Relaxed structures from a DFT study of Co substituting for Al at the coincidence interface of Al3Sc(111) with two sheets of graphene

They can include metastable forms and reference structures, such as a clean host or a free molecule. Learned potentials proposed many of the starting structures, and made any amorphous part.

A periodic cell (Al80CoSc27, net moment 1.4 μB), relaxed in r2SCAN+rVV10:
108
Lattice="12.2402 0 0 0 12.2402 0 0 0 12.2402" pbc="T T T"
Sc 4.074 0.005 0.004
Sc 8.167 0.004 0.004
Al 6.121 2.039 0.002
Sc 4.075 4.074 0.004
Sc 8.167 4.074 0.004
Al 2.039 6.112 0.008
Al 6.121 6.117 0.004
Al 10.202 6.114 0.007
Sc 0.001 8.16 0.002
Sc 4.076 8.16 0.002
Sc 8.165 8.16 0.002
Al 2.039 10.206 0.008
Al 6.121 10.202 0.004
Al 10.202 10.205 0.007
Al 1.971 2.04 0.091
Al 10.265 2.04 0.086
Al 6.121 0 2.04
Al 1.984 0.066 2.041
Al 10.256 0.067 2.04
Co 0 2.039 2.04
Al 4.093 2.04 2.041
Al 8.148 2.039 2.04
Al 1.985 4.012 2.04
Al 10.257 4.013 2.04
Al 6.121 4.078 2.04
Al 0.001 6.118 2.04
Al 4.072 6.111 2.04
Al 8.169 6.111 2.04
Al 2.038 8.16 2.041
Al 6.121 8.16 2.04
Al 10.203 8.159 2.04
Al 0 10.202 2.04
Al 4.072 10.208 2.04
Al 8.169 10.208 2.04
Al 1.976 2.039 3.994
Al 10.27 2.039 3.989
Sc 4.074 0.004 4.076
Sc 8.167 0.005 4.076
Al 6.12 2.039 4.078
Sc 0 4.094 4.086
Sc 4.074 4.074 4.076
Sc 8.167 4.074 4.076
Al 2.039 6.114 4.073
Al 6.12 6.117 4.076
Al 10.202 6.113 4.072
Sc 0 8.159 4.079
Sc 4.076 8.159 4.079
Sc 8.165 8.159 4.078
Al 2.039 10.205 4.073
Al 6.121 10.202 4.077
Al 10.202 10.206 4.072
Sc 0.001 12.225 4.086
Al 2.037 0.008 6.112
Al 6.12 0.002 6.119
Al 10.204 0.007 6.111
Al -0.001 2.039 6.11
Al 4.07 2.039 6.112
Al 8.171 2.039 6.111
Al 2.037 4.071 6.112
Al 6.12 4.075 6.119
Al 10.204 4.071 6.112
Al 0.001 6.12 6.121
Al 4.079 6.116 6.118
Al 8.161 6.116 6.119
Al 2.04 8.159 6.12
Al 6.121 8.16 6.118
Al 10.201 8.16 6.12
Al 0.001 10.2 6.121
Al 4.08 10.202 6.118
Al 8.161 10.203 6.118
Sc 0.001 0.003 8.16
Sc 4.075 0.002 8.16
Sc 8.166 0.002 8.16
Al 2.038 2.04 8.16
Al 6.121 2.039 8.16
Al 10.203 2.039 8.161
Sc 0 4.076 8.16
Sc 4.075 4.077 8.161
Sc 8.166 4.077 8.16
Al 2.04 6.117 8.16
Al 6.121 6.115 8.161
Al 10.2 6.118 8.161
Sc 0.001 8.159 8.16
Sc 4.085 8.159 8.16
Sc 8.156 8.159 8.16
Al 2.041 10.201 8.16
Al 6.121 10.204 8.16
Al 10.201 10.202 8.161
Al 2.037 0.008 10.209
Al 6.121 0.004 10.202
Al 10.204 0.008 10.208
Al 0.001 2.039 10.211
Al 4.07 2.04 10.21
Al 8.171 2.04 10.209
Al 2.037 4.071 10.209
Al 6.121 4.076 10.202
Al 10.204 4.071 10.209
Al 0 6.119 10.2
Al 4.081 6.116 10.202
Al 8.162 6.117 10.202
Al 2.04 8.159 10.201
Al 6.12 8.159 10.203
Al 10.201 8.16 10.201
Al 0 10.199 10.199
Al 4.08 10.203 10.202
Al 8.162 10.203 10.202
Sc 0 4.094 12.234
Sc 0 12.225 12.234

A periodic cell (Al53C64CoSc18, net moment 1.7 μB), relaxed in r2SCAN+rVV10 with the first 44 atoms held:
136
Lattice="8.6554 4.9972 0 -8.6554 4.9972 0 0 0 22.6063" pbc="T T T"
C -0.731 1.244 16.466
C 2.155 1.244 16.472
C -2.894 2.493 16.453
C -0.009 2.493 16.47
C 1.433 2.492 16.475
C 4.319 2.493 16.47
C -5.058 3.741 16.466
C -2.172 3.741 16.467
C -0.73 3.742 16.472
C 2.155 3.742 16.477
C 3.598 3.743 16.466
C 6.482 3.743 16.467
C -7.221 4.992 16.475
C -4.337 4.991 16.477
C -2.893 4.991 16.479
C -0.01 4.992 16.477
C 1.433 4.992 16.479
C 4.319 4.992 16.453
C 5.761 4.992 16.453
C 8.646 4.992 16.477
C -5.058 6.242 16.475
C -2.172 6.242 16.477
C -0.73 6.241 16.475
C 2.155 6.242 16.467
C 3.598 6.241 16.453
C 6.482 6.241 16.453
C -2.894 7.49 16.472
C -0.008 7.489 16.477
C 1.434 7.49 16.472
C 4.319 7.49 16.453
C -0.73 8.739 16.479
C 2.155 8.739 16.47
Al -2.2 2.061 20.087
Al 0.738 2.064 20.078
Al -6.503 4.604 20.078
Al -0.728 4.604 20.079
Al 5.04 4.607 20.087
Al -5.081 7.057 20.078
Al -2.149 7.057 20.079
Al 0.686 7.061 20.079
Al 3.625 7.058 20.087
Sc -3.615 4.575 20.22
Sc 2.155 4.575 20.22
Sc 7.925 4.575 20.22
Al -0.742 1.258 2.318
Sc 2.145 1.254 2.307
Al -5.061 3.751 2.32
Al -2.18 3.751 2.322
Al 0.713 3.756 2.308
Al 3.588 3.756 2.305
Al 6.481 3.754 2.308
Sc -0.73 6.25 2.309
Al -3.621 6.251 2.308
Al 2.157 6.254 2.317
Sc 5.037 6.252 2.312
Al 0.701 8.753 2.306
Al 0.695 2.094 4.671
Al 3.59 2.09 4.67
Al -6.507 4.591 4.668
Sc -3.625 4.596 4.668
Al -0.737 4.587 4.674
Sc 2.154 4.592 4.672
Al 5.035 4.581 4.659
Sc 7.913 4.593 4.67
Al -2.175 7.083 4.672
Al 0.718 7.09 4.667
Al 3.639 7.097 4.735
Al -2.237 2.101 4.755
Co -3.626 2.928 7.028
Sc -0.731 2.93 7.021
Sc 5.036 2.926 6.994
Al 3.626 5.485 7.037
Al 6.46 5.467 7.041
Sc 2.147 7.933 7.009
Al -0.746 7.962 7.049
Al 0.686 0.421 7.05
Al 2.163 2.967 7.052
Al -2.254 5.334 7.07
Al -5.006 5.358 7.054
Al 0.733 5.417 7.053
Sc 2.165 1.27 9.34
Sc -0.737 6.267 9.336
Al -4.977 3.773 9.358
Al -2.225 3.778 9.413
Sc 5.046 6.28 9.36
Al -0.718 1.231 9.495
Al 0.735 3.781 9.493
Al 3.566 3.788 9.457
Al 6.513 3.784 9.465
Al 2.15 6.23 9.497
Al -3.611 6.268 9.489
Al 0.689 8.777 9.483
C 0.08 0.093 13.118
C -2.082 1.342 13.105
C 0.801 1.342 13.107
C 2.244 1.343 13.098
C -4.248 2.593 13.101
C -1.362 2.592 13.113
C 0.08 2.592 13.115
C 2.966 2.593 13.106
C 4.409 2.592 13.113
C -6.411 3.84 13.112
C -3.525 3.841 13.109
C -2.083 3.841 13.116
C 0.802 3.841 13.12
C 2.244 3.842 13.117
C 5.13 3.84 13.113
C 6.572 3.841 13.121
C -5.689 5.089 13.102
C -4.247 5.09 13.11
C -1.362 5.09 13.124
C 0.081 5.091 13.128
C 2.965 5.09 13.115
C 4.407 5.089 13.104
C 7.294 5.09 13.117
C -3.526 6.339 13.114
C -2.083 6.34 13.124
C 0.802 6.34 13.13
C 2.244 6.34 13.12
C 5.13 6.34 13.095
C -1.362 7.589 13.128
C 0.08 7.589 13.131
C 2.965 7.589 13.111
C 0.802 8.838 13.121
Al 0.728 0.43 22.521
Al -3.618 2.887 22.523
Al 2.152 2.887 22.519
Al -5.083 5.428 22.52
Al -2.152 5.429 22.521
Al 0.692 5.426 22.522
Al 3.618 5.428 22.52
Al 6.461 5.427 22.521
Al -0.732 7.884 22.52
Sc -0.735 2.915 22.588
Sc 5.038 2.915 22.581
Sc 2.155 7.913 22.587

A periodic cell (Al53C64CoSc18, net moment 1.8 μB), relaxed in r2SCAN+rVV10 with the first 44 atoms held:
136
Lattice="8.6554 4.9972 0 -8.6554 4.9972 0 0 0 22.6063" pbc="T T T"
C -0.731 1.244 16.466
C 2.155 1.244 16.472
C -2.894 2.493 16.453
C -0.009 2.493 16.47
C 1.433 2.492 16.475
C 4.319 2.493 16.47
C -5.058 3.741 16.466
C -2.172 3.741 16.467
C -0.73 3.742 16.472
C 2.155 3.742 16.477
C 3.598 3.743 16.466
C 6.482 3.743 16.467
C -7.221 4.992 16.475
C -4.337 4.991 16.477
C -2.893 4.991 16.479
C -0.01 4.992 16.477
C 1.433 4.992 16.479
C 4.319 4.992 16.453
C 5.761 4.992 16.453
C 8.646 4.992 16.477
C -5.058 6.242 16.475
C -2.172 6.242 16.477
C -0.73 6.241 16.475
C 2.155 6.242 16.467
C 3.598 6.241 16.453
C 6.482 6.241 16.453
C -2.894 7.49 16.472
C -0.008 7.489 16.477
C 1.434 7.49 16.472
C 4.319 7.49 16.453
C -0.73 8.739 16.479
C 2.155 8.739 16.47
Al -2.2 2.061 20.087
Al 0.738 2.064 20.078
Al -6.503 4.604 20.078
Al -0.728 4.604 20.079
Al 5.04 4.607 20.087
Al -5.081 7.057 20.078
Al -2.149 7.057 20.079
Al 0.686 7.061 20.079
Al 3.625 7.058 20.087
Sc -3.615 4.575 20.22
Sc 2.155 4.575 20.22
Sc 7.925 4.575 20.22
Al -0.735 1.251 2.309
Sc 2.146 1.251 2.308
Al -5.059 3.756 2.308
Al -2.174 3.758 2.317
Al 0.705 3.756 2.323
Al 3.59 3.754 2.306
Al 6.48 3.754 2.308
Al -3.621 6.249 2.308
Sc -0.735 6.248 2.312
Al 2.147 6.253 2.319
Sc 5.037 6.256 2.307
Al 0.703 8.744 2.315
Al -2.171 2.098 4.671
Al 0.706 2.092 4.677
Al 3.584 2.089 4.67
Al -6.512 4.578 4.665
Sc -3.617 4.591 4.669
Sc 2.156 4.589 4.665
Al 5.034 4.59 4.669
Sc 7.917 4.583 4.673
Al 0.692 7.043 4.732
Al -2.187 7.09 4.66
Al 3.594 7.085 4.669
Al -0.698 4.632 4.756
Al -3.622 2.949 7.049
Sc -0.744 2.918 7.023
Sc 5.027 2.923 6.992
Al -5.034 5.415 7.047
Al -2.139 5.415 7.04
Co 0.702 5.432 7.034
Al 3.501 5.407 7.05
Al -0.705 7.859 7.036
Sc 2.153 7.922 7.006
Al 0.677 0.404 7.051
Al 2.101 3.042 7.068
Al 6.495 5.391 7.051
Sc 2.143 1.256 9.334
Sc 5.021 6.242 9.34
Al 0.735 3.787 9.417
Sc -0.737 6.235 9.363
Al 2.103 6.174 9.352
Al -0.746 1.224 9.484
Al 3.58 3.745 9.475
Al -5.048 3.767 9.47
Al -2.227 3.758 9.501
Al 6.502 3.766 9.463
Al -3.63 6.217 9.471
Al 0.666 8.771 9.489
C 0.074 0.057 13.118
C -2.088 1.307 13.106
C 0.795 1.307 13.107
C 2.239 1.307 13.1
C -4.253 2.557 13.104
C -1.367 2.556 13.112
C 0.075 2.557 13.113
C 2.961 2.557 13.107
C 4.403 2.556 13.114
C -6.417 3.805 13.114
C -3.531 3.806 13.114
C -2.089 3.806 13.116
C 0.797 3.805 13.118
C 2.238 3.806 13.115
C 5.125 3.805 13.113
C 6.566 3.806 13.121
C -5.694 5.054 13.107
C -4.252 5.055 13.116
C -1.367 5.055 13.124
C 0.075 5.055 13.124
C 2.959 5.055 13.113
C 4.402 5.054 13.103
C 7.288 5.054 13.117
C -3.531 6.304 13.119
C -2.089 6.304 13.126
C 0.796 6.304 13.125
C 2.239 6.304 13.117
C 5.124 6.304 13.095
C -1.367 7.553 13.127
C 0.075 7.553 13.128
C 2.96 7.553 13.112
C 0.796 8.803 13.121
Al 0.73 0.43 22.521
Al -3.617 2.891 22.524
Al 2.152 2.885 22.522
Al -5.083 5.426 22.519
Al -2.153 5.427 22.52
Al 0.689 5.427 22.522
Al 3.619 5.43 22.52
Al 6.461 5.428 22.52
Al -0.733 7.883 22.52
Sc -0.732 2.919 22.589
Sc 5.037 2.916 22.581
Sc 2.15 7.911 22.587

A periodic cell (Al53C64CoSc18, net moment 1.7 μB), relaxed in r2SCAN+rVV10 with the first 44 atoms held:
136
Lattice="8.6554 4.9972 0 -8.6554 4.9972 0 0 0 22.6063" pbc="T T T"
C -0.731 1.244 16.466
C 2.155 1.244 16.472
C -2.894 2.493 16.453
C -0.009 2.493 16.47
C 1.433 2.492 16.475
C 4.319 2.493 16.47
C -5.058 3.741 16.466
C -2.172 3.741 16.467
C -0.73 3.742 16.472
C 2.155 3.742 16.477
C 3.598 3.743 16.466
C 6.482 3.743 16.467
C -7.221 4.992 16.475
C -4.337 4.991 16.477
C -2.893 4.991 16.479
C -0.01 4.992 16.477
C 1.433 4.992 16.479
C 4.319 4.992 16.453
C 5.761 4.992 16.453
C 8.646 4.992 16.477
C -5.058 6.242 16.475
C -2.172 6.242 16.477
C -0.73 6.241 16.475
C 2.155 6.242 16.467
C 3.598 6.241 16.453
C 6.482 6.241 16.453
C -2.894 7.49 16.472
C -0.008 7.489 16.477
C 1.434 7.49 16.472
C 4.319 7.49 16.453
C -0.73 8.739 16.479
C 2.155 8.739 16.47
Al -2.2 2.061 20.087
Al 0.738 2.064 20.078
Al -6.503 4.604 20.078
Al -0.728 4.604 20.079
Al 5.04 4.607 20.087
Al -5.081 7.057 20.078
Al -2.149 7.057 20.079
Al 0.686 7.061 20.079
Al 3.625 7.058 20.087
Sc -3.615 4.575 20.22
Sc 2.155 4.575 20.22
Sc 7.925 4.575 20.22
Al -0.735 1.254 2.308
Sc 2.151 1.255 2.313
Al 3.589 3.748 2.317
Al -5.064 3.756 2.32
Al -2.18 3.755 2.307
Al 0.71 3.756 2.309
Al 6.482 3.757 2.31
Al 2.15 6.249 2.308
Sc 5.032 6.248 2.308
Al -3.624 6.254 2.324
Sc -0.735 6.257 2.309
Al 0.71 8.758 2.317
Al -2.182 2.09 4.67
Al 0.699 2.096 4.661
Al -6.475 4.624 4.734
Sc -3.618 4.584 4.666
Al -0.738 4.595 4.671
Sc 2.148 4.585 4.671
Al 5.03 4.578 4.67
Sc 7.923 4.595 4.672
Al -2.18 7.087 4.678
Al 0.713 7.097 4.668
Al 3.594 7.088 4.67
Al -5.085 7.031 4.759
Sc -0.738 2.934 6.993
Al 2.177 2.895 7.041
Sc 5.038 2.937 7.023
Al -7.878 5.43 7.034
Co -5.072 5.428 7.035
Al 0.727 5.403 7.047
Al 3.57 5.413 7.049
Sc 2.152 7.921 7.008
Al -3.653 3.018 7.05
Al -2.3 5.409 7.068
Al 6.514 5.423 7.051
Al -0.732 7.96 7.051
Al -5.013 3.839 9.349
Sc -0.738 6.264 9.335
Sc 5.04 6.275 9.339
Sc 2.167 1.27 9.362
Al -3.635 6.217 9.41
Al -0.732 1.235 9.459
Al -2.172 3.773 9.483
Al 0.739 3.787 9.463
Al 3.563 3.801 9.489
Al 6.503 3.786 9.489
Al 2.149 6.241 9.477
Al 0.672 8.784 9.493
C 0.081 0.079 13.116
C -2.081 1.328 13.103
C 0.802 1.328 13.104
C 2.245 1.328 13.096
C -4.247 2.579 13.097
C -1.36 2.578 13.109
C 0.081 2.578 13.112
C 2.968 2.579 13.104
C 4.41 2.578 13.112
C -6.41 3.827 13.11
C -3.524 3.828 13.106
C -2.082 3.827 13.111
C 0.803 3.827 13.118
C 2.245 3.828 13.116
C 5.131 3.826 13.112
C 6.573 3.827 13.118
C -5.688 5.075 13.101
C -4.245 5.076 13.108
C -1.36 5.076 13.121
C 0.082 5.077 13.126
C 2.966 5.076 13.114
C 4.409 5.075 13.103
C 7.295 5.076 13.115
C -3.525 6.325 13.114
C -2.082 6.326 13.122
C 0.803 6.325 13.127
C 2.245 6.325 13.118
C 5.131 6.325 13.092
C -1.36 7.575 13.126
C 0.081 7.575 13.129
C 2.966 7.575 13.108
C 0.803 8.824 13.119
Al 0.732 0.431 22.52
Al -3.619 2.886 22.522
Al 2.153 2.887 22.52
Al -5.081 5.427 22.522
Al -2.152 5.431 22.521
Al 0.689 5.429 22.519
Al 3.615 5.426 22.522
Al 6.459 5.426 22.52
Al -0.733 7.888 22.523
Sc -0.732 2.917 22.581
Sc 5.036 2.914 22.589
Sc 2.152 7.917 22.588

A periodic cell (Al53C64CoSc18, net moment 1.3 μB), relaxed in r2SCAN+rVV10 with the first 44 atoms held:
136
Lattice="8.6554 4.9972 0 -8.6554 4.9972 0 0 0 22.6063" pbc="T T T"
C -0.731 1.244 16.466
C 2.155 1.244 16.472
C -2.894 2.493 16.453
C -0.009 2.493 16.47
C 1.433 2.492 16.475
C 4.319 2.493 16.47
C -5.058 3.741 16.466
C -2.172 3.741 16.467
C -0.73 3.742 16.472
C 2.155 3.742 16.477
C 3.598 3.743 16.466
C 6.482 3.743 16.467
C -7.221 4.992 16.475
C -4.337 4.991 16.477
C -2.893 4.991 16.479
C -0.01 4.992 16.477
C 1.433 4.992 16.479
C 4.319 4.992 16.453
C 5.761 4.992 16.453
C 8.646 4.992 16.477
C -5.058 6.242 16.475
C -2.172 6.242 16.477
C -0.73 6.241 16.475
C 2.155 6.242 16.467
C 3.598 6.241 16.453
C 6.482 6.241 16.453
C -2.894 7.49 16.472
C -0.008 7.489 16.477
C 1.434 7.49 16.472
C 4.319 7.49 16.453
C -0.73 8.739 16.479
C 2.155 8.739 16.47
Al -2.2 2.061 20.087
Al 0.738 2.064 20.078
Al -6.503 4.604 20.078
Al -0.728 4.604 20.079
Al 5.04 4.607 20.087
Al -5.081 7.057 20.078
Al -2.149 7.057 20.079
Al 0.686 7.061 20.079
Al 3.625 7.058 20.087
Sc -3.615 4.575 20.22
Sc 2.155 4.575 20.22
Sc 7.925 4.575 20.22
Al -0.734 1.254 2.315
Sc 2.153 1.255 2.313
Al -5.06 3.755 2.313
Al -2.179 3.755 2.312
Al 0.709 3.754 2.317
Al 3.59 3.755 2.317
Al 6.482 3.754 2.319
Al -3.618 6.251 2.317
Sc -0.735 6.252 2.313
Al 2.151 6.251 2.314
Sc 5.037 6.252 2.309
Al 0.706 8.752 2.315
Al -2.173 2.087 4.672
Al 0.709 2.091 4.68
Al 3.589 2.088 4.681
Al -6.502 4.594 4.682
Sc -3.62 4.586 4.68
Al -0.738 4.594 4.681
Sc 2.142 4.59 4.687
Al 5.035 4.593 4.678
Sc 7.927 4.59 4.688
Al -2.173 7.085 4.683
Al 0.707 7.088 4.681
Al 3.589 7.084 4.673
Al -3.621 2.935 7.047
Sc -0.742 2.926 7.017
Sc 5.035 2.924 7.026
Sc 2.155 7.923 7.019
Al 0.701 0.42 7.091
Al 2.139 2.955 7.08
Al -5.029 5.425 7.106
Al -2.216 5.423 7.106
Al 0.71 5.419 7.09
Al 3.558 5.416 7.073
Al 6.509 5.417 7.073
Al -0.726 7.952 7.079
Co -3.621 6.269 9.117
Sc 2.174 1.279 9.434
Al -2.257 3.849 9.448
Al 3.584 3.779 9.437
Al 6.483 3.781 9.443
Al -4.984 3.85 9.441
Sc -0.765 6.276 9.435
Sc 5.033 6.29 9.369
Al -0.738 1.244 9.504
Al 0.727 3.791 9.515
Al 2.149 6.242 9.51
Al 0.685 8.79 9.514
C 0.06 0.05 13.107
C -2.102 1.3 13.093
C 0.78 1.299 13.093
C 2.224 1.3 13.078
C -1.381 2.549 13.101
C 0.06 2.55 13.103
C 4.388 2.549 13.086
C -4.268 2.55 13.09
C 2.946 2.55 13.084
C -6.432 3.797 13.102
C -3.545 3.799 13.095
C -2.104 3.798 13.1
C 0.782 3.798 13.109
C 2.224 3.8 13.103
C 5.11 3.798 13.093
C 6.552 3.799 13.101
C -5.709 5.046 13.085
C -4.267 5.047 13.089
C -1.382 5.047 13.103
C 0.06 5.048 13.114
C 2.945 5.048 13.104
C 4.387 5.047 13.09
C 7.274 5.047 13.104
C -3.546 6.297 13.085
C -2.104 6.297 13.094
C 0.782 6.297 13.117
C 2.224 6.297 13.111
C 5.11 6.297 13.082
C -1.382 7.547 13.104
C 0.06 7.546 13.116
C 2.945 7.546 13.102
C 0.782 8.795 13.111
Al 0.734 0.431 22.521
Al -3.617 2.888 22.523
Al 2.154 2.887 22.522
Al -5.08 5.427 22.521
Al -2.152 5.429 22.521
Al 0.689 5.426 22.523
Al 3.619 5.428 22.521
Al 6.461 5.426 22.522
Al -0.733 7.884 22.522
Sc -0.73 2.916 22.585
Sc 5.039 2.917 22.591
Sc 2.152 7.913 22.585

A periodic cell (Al53C64CoSc18, net moment 1.3 μB), relaxed in r2SCAN+rVV10 with the first 44 atoms held:
136
Lattice="8.6554 4.9972 0 -8.6554 4.9972 0 0 0 22.6063" pbc="T T T"
C -0.731 1.244 16.466
C 2.155 1.244 16.472
C -2.894 2.493 16.453
C -0.009 2.493 16.47
C 1.433 2.492 16.475
C 4.319 2.493 16.47
C -5.058 3.741 16.466
C -2.172 3.741 16.467
C -0.73 3.742 16.472
C 2.155 3.742 16.477
C 3.598 3.743 16.466
C 6.482 3.743 16.467
C -7.221 4.992 16.475
C -4.337 4.991 16.477
C -2.893 4.991 16.479
C -0.01 4.992 16.477
C 1.433 4.992 16.479
C 4.319 4.992 16.453
C 5.761 4.992 16.453
C 8.646 4.992 16.477
C -5.058 6.242 16.475
C -2.172 6.242 16.477
C -0.73 6.241 16.475
C 2.155 6.242 16.467
C 3.598 6.241 16.453
C 6.482 6.241 16.453
C -2.894 7.49 16.472
C -0.008 7.489 16.477
C 1.434 7.49 16.472
C 4.319 7.49 16.453
C -0.73 8.739 16.479
C 2.155 8.739 16.47
Al -2.2 2.061 20.087
Al 0.738 2.064 20.078
Al -6.503 4.604 20.078
Al -0.728 4.604 20.079
Al 5.04 4.607 20.087
Al -5.081 7.057 20.078
Al -2.149 7.057 20.079
Al 0.686 7.061 20.079
Al 3.625 7.058 20.087
Sc -3.615 4.575 20.22
Sc 2.155 4.575 20.22
Sc 7.925 4.575 20.22
Al -0.735 1.254 2.318
Sc 2.151 1.255 2.309
Al -5.06 3.755 2.314
Al -2.178 3.755 2.316
Al 0.71 3.756 2.319
Al 3.59 3.756 2.313
Al 6.48 3.755 2.317
Al -3.619 6.251 2.313
Sc -0.734 6.251 2.313
Al 2.152 6.253 2.317
Sc 5.038 6.254 2.313
Al 0.706 8.753 2.314
Al -2.181 2.091 4.681
Al 0.712 2.09 4.678
Al 3.591 2.098 4.673
Al -6.511 4.588 4.672
Sc -3.624 4.593 4.68
Al -0.736 4.595 4.682
Sc 2.153 4.598 4.687
Al 5.035 4.59 4.681
Sc 7.916 4.585 4.687
Al -2.173 7.083 4.683
Al 0.708 7.089 4.679
Al 3.6 7.089 4.683
Sc -0.741 2.932 7.026
Sc 5.029 2.925 7.017
Al -5.065 5.427 7.043
Sc 2.15 7.932 7.018
Al 0.681 0.407 7.07
Al -3.606 2.962 7.102
Al 2.156 2.965 7.07
Al -2.199 5.398 7.104
Al 0.732 5.424 7.077
Al 3.583 5.426 7.087
Al 6.49 5.406 7.077
Al -0.741 7.938 7.088
Co -2.175 3.759 9.115
Al -0.726 1.253 9.437
Sc 2.168 1.254 9.367
Al -4.951 3.793 9.435
Al 0.722 3.762 9.446
Al -3.591 6.157 9.444
Sc -0.74 6.236 9.43
Sc 5.057 6.282 9.433
Al 3.565 3.776 9.497
Al 6.51 3.768 9.516
Al 2.163 6.234 9.514
Al 0.684 8.776 9.507
C -2.09 1.284 13.082
C 0.793 1.284 13.092
C -4.256 2.536 13.082
C -1.369 2.534 13.085
C 0.072 2.535 13.094
C 2.959 2.535 13.095
C -6.42 3.783 13.104
C -3.533 3.784 13.088
C -2.092 3.783 13.085
C 0.795 3.783 13.102
C 2.236 3.784 13.105
C 5.122 3.783 13.102
C -8.583 5.032 13.106
C -5.697 5.032 13.092
C -4.255 5.033 13.097
C -1.37 5.032 13.094
C 0.073 5.033 13.105
C 2.957 5.032 13.105
C 4.399 5.031 13.091
C 7.287 5.032 13.102
C -6.419 6.282 13.086
C -3.534 6.282 13.101
C -2.092 6.282 13.104
C 0.794 6.282 13.115
C 2.236 6.282 13.11
C 5.122 6.282 13.074
C -4.255 7.531 13.102
C -1.37 7.531 13.114
C 0.072 7.531 13.117
C 2.957 7.531 13.101
C -2.091 8.781 13.109
C 0.794 8.78 13.112
Al 0.732 0.432 22.521
Al -3.617 2.888 22.523
Al 2.152 2.887 22.521
Al -5.081 5.427 22.521
Al -2.152 5.428 22.521
Al 0.689 5.428 22.521
Al 3.617 5.429 22.522
Al 6.46 5.428 22.522
Al -0.733 7.885 22.523
Sc -0.731 2.916 22.591
Sc 5.039 2.917 22.585
Sc 2.153 7.913 22.585

A periodic cell (Al53C64CoSc18, net moment 1.3 μB), relaxed in r2SCAN+rVV10 with the first 44 atoms held:
136
Lattice="8.6554 4.9972 0 -8.6554 4.9972 0 0 0 22.6063" pbc="T T T"
C -0.731 1.244 16.466
C 2.155 1.244 16.472
C -2.894 2.493 16.453
C -0.009 2.493 16.47
C 1.433 2.492 16.475
C 4.319 2.493 16.47
C -5.058 3.741 16.466
C -2.172 3.741 16.467
C -0.73 3.742 16.472
C 2.155 3.742 16.477
C 3.598 3.743 16.466
C 6.482 3.743 16.467
C -7.221 4.992 16.475
C -4.337 4.991 16.477
C -2.893 4.991 16.479
C -0.01 4.992 16.477
C 1.433 4.992 16.479
C 4.319 4.992 16.453
C 5.761 4.992 16.453
C 8.646 4.992 16.477
C -5.058 6.242 16.475
C -2.172 6.242 16.477
C -0.73 6.241 16.475
C 2.155 6.242 16.467
C 3.598 6.241 16.453
C 6.482 6.241 16.453
C -2.894 7.49 16.472
C -0.008 7.489 16.477
C 1.434 7.49 16.472
C 4.319 7.49 16.453
C -0.73 8.739 16.479
C 2.155 8.739 16.47
Al -2.2 2.061 20.087
Al 0.738 2.064 20.078
Al -6.503 4.604 20.078
Al -0.728 4.604 20.079
Al 5.04 4.607 20.087
Al -5.081 7.057 20.078
Al -2.149 7.057 20.079
Al 0.686 7.061 20.079
Al 3.625 7.058 20.087
Sc -3.615 4.575 20.22
Sc 2.155 4.575 20.22
Sc 7.925 4.575 20.22
Al -0.735 1.254 2.317
Sc 2.148 1.255 2.313
Al -5.063 3.754 2.317
Al -2.182 3.755 2.317
Al 0.711 3.754 2.319
Al 3.59 3.754 2.316
Al 6.479 3.755 2.314
Al -3.62 6.25 2.314
Sc -0.735 6.252 2.309
Al 2.15 6.251 2.315
Sc 5.037 6.252 2.314
Al 0.704 8.752 2.312
Al -2.183 2.088 4.682
Al 0.71 2.087 4.683
Al 3.591 2.091 4.681
Al -6.509 4.594 4.682
Sc -3.63 4.589 4.688
Al -0.737 4.593 4.678
Sc 2.155 4.59 4.688
Al 5.037 4.594 4.683
Sc 7.918 4.586 4.681
Al -2.183 7.083 4.674
Al 0.711 7.084 4.672
Al 3.593 7.088 4.68
Sc -0.738 2.925 7.026
Sc 5.038 2.925 7.019
Al -0.738 7.932 7.048
Sc 2.141 7.923 7.017
Al 0.667 0.426 7.106
Al -3.633 2.954 7.08
Al 2.156 2.954 7.08
Al -5.062 5.419 7.09
Al -2.215 5.415 7.074
Al 0.736 5.416 7.074
Al 3.584 5.417 7.091
Al 6.508 5.424 7.106
Co -0.74 1.27 9.113
Sc 2.118 1.278 9.437
Al -2.187 3.779 9.446
Al 0.709 3.781 9.444
Al 6.553 3.848 9.448
Sc -0.74 6.29 9.368
Sc 5.057 6.275 9.435
Al 0.625 8.846 9.447
Al -5.046 3.791 9.508
Al 3.565 3.791 9.509
Al -3.623 6.242 9.513
Al 2.146 6.243 9.511
C 0.098 0.16 13.09
C -2.064 1.41 13.075
C 0.819 1.41 13.077
C 2.263 1.41 13.078
C -4.23 2.661 13.09
C -1.343 2.66 13.085
C 0.098 2.661 13.086
C 2.985 2.661 13.092
C 4.427 2.66 13.103
C -6.393 3.908 13.105
C -3.507 3.909 13.1
C -2.065 3.909 13.098
C 0.821 3.909 13.101
C 2.262 3.91 13.104
C 5.149 3.908 13.1
C 6.59 3.909 13.102
C -5.67 5.157 13.092
C -4.228 5.158 13.104
C -1.343 5.158 13.109
C 0.099 5.159 13.113
C 2.983 5.158 13.105
C 4.425 5.157 13.089
C 7.313 5.157 13.089
C -3.507 6.407 13.107
C -2.065 6.408 13.114
C 0.821 6.407 13.119
C 2.262 6.408 13.112
C 5.148 6.407 13.074
C -1.343 7.657 13.113
C 0.099 7.657 13.117
C 2.983 7.657 13.106
C 0.82 8.906 13.106
Al 0.732 0.432 22.52
Al -3.617 2.888 22.523
Al 2.151 2.887 22.522
Al -5.082 5.426 22.522
Al -2.152 5.428 22.52
Al 0.689 5.427 22.522
Al 3.618 5.427 22.523
Al 6.461 5.427 22.523
Al -0.733 7.885 22.522
Sc -0.732 2.917 22.591
Sc 5.037 2.915 22.585
Sc 2.154 7.913 22.585
